{"formula": "substitutional Zn on an Hf site near the amorphous HfO2/amorphous In3GaZn2O8 interface", "case": "2.0 Å into the amorphous HfO2 from interface 1, at a site bonded to 8 O, Fermi level at the VBM of amorphous In3GaZn2O8, against hcp Zn and hcp Hf", "xc": "HSE06", "remark": "one site in one model; not converged with the cell's size; a hybrid's energy for a metal is a doubtful reference; not checked against measurements", "formation energy of the +2 charge state [eV]": 6.25}
{"formula": "[Hf(C6H10NO4)(OH)(H2O)2]⁰(aq)", "case": "distorted capped trigonal prismatic, singlet, ligand bound by 2 alcohol O, 1 amine N and 1 carboxyl O; ligand, in any protonation state: bicinate", "xc": "ωB97M-V/SMD//B3LYP-D4 with no outer waters", "maximum Hf–OH₂ Wiberg bond index": 0.33}
{"formula": "SiH(GeH3)(OH)-GeH3 + NH4⁺/F⁻ (aqueous Si–Ge cleavage, SiGe cluster model)", "case": "3 further explicit waters, etchant at 1 mol/L, its parts already together, associative path", "xc": "ωB97M-V/SMD//B3LYP-D4", "remark": "this method missed its lab check", "electronic energy of the pre-reaction complex with respect to the separated reactants [kJ/mol]": -48.5, "relative electronic energy of the first intermediate (adduct, separated reactants = 0) [kJ/mol]": -36.3, "ΔE_elec of the Si–Ge bond-breaking transition state TS2 vs. separated reactants [kJ/mol]": -19.0, "ΔE_elec of INT2 (bond broken, new group on the center) vs. separated reactants [kJ/mol]": -30.6, "electronic energy of the hydrogen-transfer transition state (TS3) referenced to the infinitely separated reactants [kJ/mol]": -11.4, "ΔE_elec of the product complex vs. separated reactants [kJ/mol]": -107.6}
{"formula": "surface reaction Hf(NH2)Br3* + H* ⟶ Hf(NH2)Br2* + HBr* on the Hf/N-terminated HfN(100) slab", "xc": "rev-vdW-DF2", "remark": "a lower path, on which other bonds change too, may exist; freeing the products takes more than this barrier; a reactant or product has no intact minimum", "stretched Hf-Br bond length in the TS geometry (bond breaking) [angstrom]": 3.45, "TS Br···H distance (bond formation) [angstrom]": 1.62, "abs(ν_imag) at the TS, rigid slab [cm⁻¹]": 68, "net charge on the adsorbate at the saddle point (Bader partitioning) [e]": -0.83, "ZPE correction to E_a,fwd [eV]": -0.05}
{"formula": "Si3N4(0001) (β phase, NH2: 6.0 nm⁻², NH: 6.0 nm⁻²)", "case": "Ni atom (in C5H5Ni; bonded to 2 C, and to 3 N of the surface) of the adsorbed product of the step N-H* + NiCp2 → N-Ni(C5H5)* + CpH, coverage 0.67 per nm²", "xc": "r²SCAN ΔSCF on r²SCAN+rVV10 geometries", "remark": "its lab check passed, but had no case like this; its calibration, in a metal, may not carry over; the product may have lower forms; less sure, as electrons probably drifted into a level that the hole pulls down; functionals disagree widely; less sure for a transition metal in a compound", "binding energy E_b of the nickel 2p3/2 level with respect to the vacuum level of the surface without adsorbates (calibrated to one measured line) [eV]": 857.13}
{"formula": "dissociation of adsorbed BH3 into adsorbed BH2 and H on F-precovered Mo(321) (10.8 F atoms per nm²)", "case": "1.11 nm² cell", "xc": "harmonic transition-state theory on rev-vdW-DF2", "remark": "this method missed its lab check on clean surfaces' barriers; the layer rearranges into a higher form than its reference, and a lower one may exist", "log10(k_f/s⁻¹) at 200 °C": 11.0, "log10(k_f/s⁻¹) at 300 °C": 11.4, "log10(k_f/s⁻¹) at 400 °C": 11.7}
{"formula": "W substituting for Al at the coincidence interface of Al-terminated θ-CuAl2(001) with Ti(0001)", "case": "one solute atom per 1.08 nm², matched at 3:15 surface cells, rotated by 15°, Ti strained by 0.1% and -3.6%", "xc": "PBEsol", "remark": "the same calculation in r2SCAN missed its lab check; an idealized interface, with no sites tried inside the Ti; the partner has distorted; the interface was relaxed in a higher electronic state; the conductor would break within itself first; the fracture surfaces are metastable", "Rice-Wang change in work of separation per solute atom, solute on the Ti fracture surface (negative if embrittling) [eV]": 2.55}
{"formula": "O-deficient site (V_O) with added N close to the a-Al2O3/a-InGaZn4O7 interface", "case": "0.2 Å into the amorphous InGaZn4O7 from interface 2", "xc": "HSE06", "remark": "one site in one model; this method missed its lab check", "A_iso(14N) of the atom with the highest spin population, q = +2 [MHz]": 32.4}
{"formula": "niobium nitride (NbN)", "sg": "P-6m2", "case": "germanium diffusion by exchange with a vacancy, on N's site, paired with a vacancy of N", "xc": "r2SCAN", "remark": "this method missed its lab check; a structure wasn't relaxed in its final electronic state", "E_a for diffusion at constant c_v [eV]": 3.66}
{"formula": "gas-phase abstraction Pt(MeCp)(CH3)3 + O → Pt(cyclo[C(CH2)CHCHCHCH])(CH3)3 + OH", "xc": "ωB97X-D3(BJ)", "ΔS_r(T = 298 K, P = 1 bar) [J/(mol K)]": 24.3, "ΔZPE of reaction [kJ/mol]": -13.4}
{"formula": "an antiparallel bilayer of H-WTe2 on GaS in AbbA CbC stacking", "case": "sites lettered from the bottom, anions in capitals, strained to a common lattice", "xc": "rev-vdW-DF2", "remark": "not checked against measurements", "electrostatic potential jump from the vacuum below to the vacuum above [mV]": 15.8, "wavenumber of the rigid-layer shear mode [cm⁻¹]": 12.7, "interlayer breathing mode of rigid layers [cm⁻¹]": 24.8}
{"formula": "non-crystalline In–Ga–Zn oxide with [In]:[Ga]:[Zn] = 1:3:6", "case": "O atom (bonded to 1 In and 3 Zn; 3.10 Å from the defect) at an O vacancy holding two H (charge +2; as one H on metal and a hydroxyl; the missing O was bonded to 4 Zn; nearest metals Zn at 1.8 Å, Zn at 2.1 Å, Zn at 2.7 Å, Zn at 2.9 Å and Ga at 3.5 Å)", "xc": "r2SCAN", "remark": "such values missed their lab check; a learned potential made the glass", "¹⁷O quadrupole coupling constant (C_Q) [MHz]": -1.71, "asymmetry parameter η of the electric field gradient tensor": 0.52}